Fe₂O₅As (C2/c), transition: Néel; r2SCAN+U fit to orders, Monte Carlo; T_N (fit to magnetic configurations): 271 K
Li5Cr8Mo3O19 (P1); PBE0; theoretical Eg (direct): 3.74 eV; mass per unit volume: 5.11 g/cm³
Ce2CrReN6 (I4mm); r2SCAN meta-GGA; magnetic moment: 0.00 μ_B/atom
Bi₆PrTe (Pm); r2SCAN meta-GGA; formation energy per atom: -0.44 eV/atom